{"compound": "CuCoMn4S8", "space_group": "F-43m", "method": "DFT (r2SCAN)", "elastic shear modulus [GPa]": 34.0, "elastic modulus [GPa]": 89.5, "Poisson ratio": 0.31, "ρ [g/cm³]": 4.10, "K [GPa]": 80.4, "universal anisotropy index A^U": 0.79}
{"compound": "Ca6BiO8", "space_group": "Fm-3m", "method": "DFT (r2SCAN)", "μ0M [T]": 0.020, "spin polarization ratio at the Fermi level [%]": 32}
{"compound": "LaMgCdGe2", "space_group": "I-4m2", "method": "DFT (r2SCAN)", "mean La Bader volume [Å3]": 24.4, "mean Mg Bader volume [Å3]": 6.8, "mean Cd Bader volume [Å3]": 24.6, "mean Ge Bader volume [Å3]": 28.7}
{"compound": "La5Zr2S12", "space_group": "C2/m", "method": "r2SCAN+rVV10", "ρ × λ (worst axis) [×10⁻¹⁶ Ω m²]": 165}
{"compound": "Ca3CuAu6Ge4", "space_group": "Imm2", "method": "DFT (r2SCAN)", "elastic shear modulus [GPa]": 25.7, "elastic modulus [GPa]": 70.1, "Poisson ratio": 0.37, "ρ [g/cm³]": 10.1, "K [GPa]": 85.3, "universal anisotropy index A^U": 0.73}
{"compound": "Ni12As5", "space_group": "I4/m", "method": "DFT (r2SCAN)", "absorption cross section per particle volume (C_abs/V) for a small sphere immersed in water, 400 to 700 nm [μm²/μm³]": 20, "absorption cross section per particle volume (C_abs/V) for a small sphere immersed in water, 700 to 1350 nm [μm²/μm³]": 5.5}
{"compound": "Mo2CoNi", "space_group": "Pmmm", "method": "DFT (r2SCAN)", "Mo–Co nearest-neighbor distance [Å]": 2.62, "Mo–Ni nearest-neighbor distance [Å]": 2.64}
{"compound": "K3ZnFe2F9", "space_group": "C2", "method": "r2SCAN+U", "electron effective mass mn* (density of states) [m₀]": 0.52, "effective density of states at the conduction band edge at 300 K [per cm³]": 9.3e+18, "spacing of the two lowest conduction bands in the spin channel of the CBM [eV]": 0.46, "hole DOS effective mass [m₀]": 36, "effective density of states at the valence band edge at 300 K [per cm³]": 5.5e+21, "energy separation to the next valence band of the same spin [eV]": 1.71}
{"compound": "LaCu2Al", "space_group": "P63/mmc", "method": "DFT (r2SCAN)", "elastic shear modulus [GPa]": 20.2, "elastic modulus [GPa]": 55.8, "Poisson ratio": 0.38, "ρ [g/cm³]": 6.12, "K [GPa]": 76.0, "universal anisotropy index A^U": 6.9}
{"compound": "Sc2Mo3Si4", "space_group": "P21/c", "method": "DFT (r2SCAN)", "number of electrons in occupied 3d states per Sc atom": 2.0, "barycentre of the filled part of the Sc 3d band referenced to the Fermi energy [eV]": -2.48, "number of electrons in occupied 4d states per Mo atom": 5.5, "barycentre of the filled part of the Mo 4d band referenced to the Fermi energy [eV]": -2.81, "number of electrons in occupied 3p states per Si atom": 2.9, "barycentre of the filled part of the Si 3p band referenced to the Fermi energy [eV]": -3.82}
{"compound": "HfNb6Cl18", "space_group": "R-3", "method": "r2SCAN+rVV10", "V/N [Å3/atom]": 24.5}
{"compound": "NaCuThTe3", "space_group": "Cmcm", "method": "r2SCAN+rVV10", "number of electrons in occupied 3d states per Cu atom": 9.8, "centre of gravity of the occupied Cu 3d states with respect to the top of the valence band [eV]": -1.97, "number of electrons in occupied 6d states per Th atom": 2.5, "number of electrons in occupied 5f states per Th atom": 0.6, "centre of gravity of the occupied Th 5f states with respect to the top of the valence band [eV]": -1.20, "number of electrons in occupied 5s states per Te atom": 1.7}